DFT results

With r²SCAN+rVV10, we obtain for Nb2OTe2 (#10) a net magnetic moment of 0.01 μB per atom. With r²SCAN+U, we obtain for SrFe2O5 (#6) (remark: the magnetic order is undecided) a net magnetic moment of 0.06 μB per atom. With r²SCAN+rVV10, we obtain for LaCr3As3 (R3m) a net magnetic moment of 0.41 μB per atom. Calculations on YMo4N5 (#6) with r2SCAN yield a net magnetic moment of 0.00 μB per atom. With PBEsol, we obtain for Mn2Al2C3 (R-3m) a net magnetic moment of 0.00 μB per atom. With r2SCAN, we obtain for Ta4B3 (#8) a net magnetic moment of 0.00 μB per atom. Calculations on Al3CO2 (#143) with r²SCAN+rVV10 yield a net magnetic moment of 0.02 μB per atom. Calculations on CoPd6AuSe4S4 (#81) with PBEsol (remark: the magnetic order is undecided) yield a net magnetic moment of 0.00 μB per atom. With r²SCAN+U, we obtain for Ni2MoO4 (#227) a net magnetic moment of 0.29 μB per atom. Calculations on CaZrO (#164) with r2SCAN yield a net magnetic moment of 0.00 μB per atom. With r2SCAN, we obtain for Ba2CaY2C3 (P21/m) (remark: the magnetic order is undecided) a net magnetic moment of 0.01 μB per atom. Calculations on ordered Hf0.5Zr0.5Mn2 (#160) with r2SCAN yield a net magnetic moment of 0.73 μB per atom. Calculations on (NO2)Zr2(AsO4)F6 (#109) with r2SCAN yield a net magnetic moment of 0.00 μB per atom. Calculations on MgSiCO5 (#59) with r²SCAN+rVV10 yield a net magnetic moment of 0.00 μB per atom. With r²SCAN+rVV10, we obtain for GeNbO4 (#12) a net magnetic moment of 0.00 μB per atom. With r²SCAN+rVV10, we obtain for NbFe2C2 (#2) a net magnetic moment of 0.00 μB per atom.